{"compound": "CsMgAs (0 0 1)", "space_group": "P4/nmm, no. 129", "method": "r2SCAN+rVV10", "ionisation potential from a semi-local functional [eV]": 1.52, "electron affinity at the semilocal level [eV]": 0.15}
{"compound": "FeZr₃Ru₂Te₃ (0 1 0)", "space_group": "Imm2, no. 44", "method": "r2SCAN+rVV10", "ionisation potential from a semi-local functional [eV]": 3.83, "electron affinity at the semilocal level [eV]": 2.47}
{"compound": "AlSiTe (0001)", "space_group": "R3̄m, no. 166", "method": "r2SCAN+rVV10", "ionisation potential from a semi-local functional [eV]": 4.64, "electron affinity at the semilocal level [eV]": 3.47}
{"compound": "LiTiO(AsO4)", "space_group": "P21/c", "system": "(100) surface, against: Si", "method": "r2SCAN+rVV10", "ionisation potential from a semi-local functional [eV]": 7.99, "electron affinity at the semilocal level [eV]": 4.52}
{"compound": "NiReSbO₇ (0001)", "space_group": "P3̄, no. 147", "method": "r2SCAN+U+rVV10", "ionisation potential from a semi-local functional [eV]": 9.27, "electron affinity at the semilocal level [eV]": 5.81}
{"compound": "V₂W₃O₁₄ (0001)", "space_group": "R3̄m, no. 166", "method": "r2SCAN+rVV10", "ionisation potential from a semi-local functional [eV]": 9.04, "electron affinity at the semilocal level [eV]": 7.47}
{"compound": "ZnPd(BO₃)₂ (1 0 0)", "space_group": "P2₁/c, no. 14", "method": "r2SCAN+rVV10", "ionisation potential from a semi-local functional [eV]": 7.64, "electron affinity at the semilocal level [eV]": 6.58}
{"compound": "CuIn₂Al₂F₁₅ (1 1 2̄)", "space_group": "P1̄, no. 2", "method": "r2SCAN+rVV10", "ionisation potential from a semi-local functional [eV]": 10.47, "electron affinity at the semilocal level [eV]": 8.66}